MoCuSbO<sub>6</sub> [P4<sub>2</sub>nm, #102] | r2SCAN+U | theoretical density 6.32 g cm⁻³